{"compound": "gaseous TaBr5", "system": "name: tantalum pentabromide", "method": "binary-encounter-Bethe (BEB) theory on Hartree-Fock orbitals with an ωB97M-V threshold", "remark": "not checked against measurements; Hartree-Fock's electronic state may differ from DFT's", "total electron ionization (EI) cross-section maximum [Å²]": 22.7, "electron energy at which the ionization cross section peaks [eV]": 64}
{"compound": "gaseous SiF2Br2", "system": "name: dibromodifluorosilane", "method": "binary-encounter-Bethe (BEB) theory on Hartree-Fock orbitals with an ωB97M-V threshold", "remark": "not checked against measurements", "total electron ionization (EI) cross-section maximum [Å²]": 10.9, "electron energy at which the ionization cross section peaks [eV]": 78}